First-principles data

Calculations on bcc W asymmetric Σ75 (3 -4 0)/(2 -11 10) GB, 52.2° misorientation, with interstitial O (site ranked 61 of 117 by stability with a machine-learned interatomic potential (1 = most stable), 0.66 solute atoms/nm²) with PBEsol + Landauer transport (remark: the same calculation in r2SCAN missed its lab check on pure metals' clean boundaries) yield a RA_doped − RA_clean of 0.008 fΩ m², a RA product of 1.48 fΩ m², an average reflection probability R for electrons incident from the (3 -4 0) grain of 56.7 %, an average reflection probability R for electrons incident from the (2 -11 10) grain of 57.3 % and a Landauer conductance per unit area of 0.3840 ×10¹⁵ S/m².
With LAK + Landauer transport, we obtain for Zn segregated at the fcc Cu Σ5 (310)[001] symmetric tilt GB (substituted for Cu, areal solute concentration 4.95 atoms/nm²) (remark: the same calculation in r2SCAN missed its lab check on pure metals' clean boundaries; may not be converged) a RA_doped − RA_clean of -0.017 fΩ m², a RA product of 0.140 fΩ m², a ⟨R⟩, average electron reflection probability of 13.7 % and a Landauer conductance per unit area of 0.9853 ×10¹⁵ S/m².
Calculations on Cu solute at the Σ5 (310)[001] STGB in bcc Mo (substituted for Mo, areal solute concentration 3.19 atoms/nm²) with LAK + Landauer transport (remark: the same calculation in r2SCAN missed its lab check on pure metals' clean boundaries; the solute changed the boundary's structure; may not be converged) yield a RA_doped − RA_clean of 0.222 fΩ m², a RA product of 0.926 fΩ m², a ⟨R⟩, average electron reflection probability of 52.3 % and a Landauer conductance per unit area of 0.5648 ×10¹⁵ S/m².
Calculations on interstitial O at the asymmetric 52.2° grain boundary (3 -4 0)/(2 -11 10) (Σ75) in CsCl-type RuAl (site ranked 3 of 127 from the most stable by a learned potential, 0.75 solute atoms per nm²) with PBEsol + Landauer transport (remark: the same calculation in r2SCAN missed its lab check on pure metals' clean boundaries) yield a RA_doped − RA_clean of 0.11 fΩ m², a RA product of 1.39 fΩ m², an average reflection probability R for electrons incident from the (3 -4 0) grain of 65.4 %, an average reflection probability R for electrons incident from the (2 -11 10) grain of 65.5 % and a Landauer conductance per unit area of 0.4713 ×10¹⁵ S/m².
With LAK + Landauer transport, we obtain for carbon occupying interstitial sites at the (011) twin boundary of MnP-structured NiSi (solute coverage of 3.01 nm⁻²) (remark: the same calculation in r2SCAN missed its lab check on pure metals' clean boundaries; may not be converged) a RA_doped − RA_clean of 0.010 fΩ m², a RA product of 1.89 fΩ m², a ⟨R⟩, average electron reflection probability of 51.5 % and a Landauer conductance per unit area of 0.2717 ×10¹⁵ S/m².
Calculations on C solute at the 52.2° asymmetric (3 -4 0)/(2 -11 10) boundary, Σ75, in FCC Rh (lowest arrangement found, 1.85 solute atoms per nm²) with r2SCAN + Landauer transport (remark: this method missed its lab check on pure metals' clean boundaries) yield a RA_doped − RA_clean of 0.031 fΩ m², a RA product of 0.445 fΩ m², an average reflection probability R for electrons incident from the (3 -4 0) grain of 51.1 %, an average reflection probability R for electrons incident from the (2 -11 10) grain of 50.6 % and a Landauer conductance per unit area of 1.144 ×10¹⁵ S/m².
With LAK + Landauer transport, we obtain for Cl substituting for Cu at the (101)[010] symmetric tilt grain boundary in θ-CuAl2 (1.08 solute atoms per nm²) (remark: the same calculation in r2SCAN missed its lab check on pure metals' clean boundaries; a lower structure of the clean boundary exists) a RA_doped − RA_clean of 0.217 fΩ m², a RA product of 0.895 fΩ m², a ⟨R⟩, average electron reflection probability of 46.1 % and a Landauer conductance per unit area of 0.5156 ×10¹⁵ S/m².
With LAK + Landauer transport, we obtain for Cl at the (11-21)[1-100] symmetric tilt boundary in hexagonal close-packed Ru (substituted for Ru, areal solute concentration 2.39 atoms/nm²) (remark: the same calculation in r2SCAN missed its lab check on pure metals' clean boundaries) a RA_doped − RA_clean of 0.171 fΩ m², a RA product of 0.569 fΩ m², a ⟨R⟩, average electron reflection probability of 47.2 % and a Landauer conductance per unit area of 0.8291 ×10¹⁵ S/m².
With r2SCAN + Landauer transport, we obtain for substitutional Zn on Si sites at the (011) twin boundary in C54 TiSi2 (3.53 solute atoms per square nanometre, a-axis shortest, c-axis longest) (remark: this method missed its lab check on pure metals' clean boundaries; may not be converged) a RA_doped − RA_clean of 0.704 fΩ m², a RA product of 1.53 fΩ m², a ⟨R⟩, average electron reflection probability of 48.3 % and a Landauer conductance per unit area of 0.3158 ×10¹⁵ S/m².
Calculations on the Si-decorated Σ9 [1-10] (221) symmetrical tilt GB in CsCl-type NiAl (Si on Al sites) (solute coverage of 4.06 nm⁻²) with r2SCAN + Landauer transport (remark: this method missed its lab check on pure metals' clean boundaries; a lower structure may exist; may not be converged) yield a RA_doped − RA_clean of -0.090 fΩ m², a RA product of 1.02 fΩ m², a ⟨R⟩, average electron reflection probability of 52.1 % and a Landauer conductance per unit area of 0.5083 ×10¹⁵ S/m².
With r2SCAN + Landauer transport, we obtain for Co segregated at the fcc Ir Σ5 (210)[001] symmetric tilt GB (substituted for Ir, areal solute concentration 6.05 atoms/nm²) (remark: this method missed its lab check on pure metals' clean boundaries; the functionals differ widely on the added resistance; what a magnetic solute adds depends strongly on the functional; may not be converged) a RA_doped − RA_clean of 0.335 fΩ m², a RA product of 0.791 fΩ m², a ⟨R⟩, average electron reflection probability of 61.9 % and a Landauer conductance per unit area of 0.7823 ×10¹⁵ S/m².
With PBEsol + Landauer transport, we obtain for interstitial O at the (112)[1-10] symmetric tilt grain boundary in C11b MoSi2 (4.89 solute atoms per nm²) (remark: the same calculation in r2SCAN missed its lab check on pure metals' clean boundaries; may not be converged; sensitive to the cell, as the crystal has few channels) a RA_doped − RA_clean of -6.3 fΩ m², a RA product of 7.39 fΩ m², a ⟨R⟩, average electron reflection probability of 51.6 % and a Landauer conductance per unit area of 0.06989 ×10¹⁵ S/m².
Calculations on Ni on the Al site at the Σ5 (210)[001] symmetric tilt grain boundary of L1_2 Al3Sc (solute coverage of 2.68 nm⁻²) with r2SCAN + Landauer transport (remark: this method missed its lab check on pure metals' clean boundaries; may not be converged) yield a RA_doped − RA_clean of 0.92 fΩ m², a RA product of 2.46 fΩ m², a ⟨R⟩, average electron reflection probability of 58.6 % and a Landauer conductance per unit area of 0.2385 ×10¹⁵ S/m².
With PBEsol + Landauer transport, we obtain for the fluorite CoSi2 Σ17 (1 -5 5)/(-7 -1 1) asymmetric 61.9° grain boundary doped with interstitial carbon (site ranked 14 of 107 by stability with a machine-learned interatomic potential (1 = most stable), 0.99 solute atoms/nm²) (remark: the same calculation in r2SCAN missed its lab check on pure metals' clean boundaries; may not be converged) a RA_doped − RA_clean of -0.22 fΩ m², a RA product of 2.64 fΩ m², an average reflection probability R for electrons incident from the (1 -5 5) grain of 68.1 %, an average reflection probability R for electrons incident from the (-7 -1 1) grain of 67.8 % and a Landauer conductance per unit area of 0.2575 ×10¹⁵ S/m².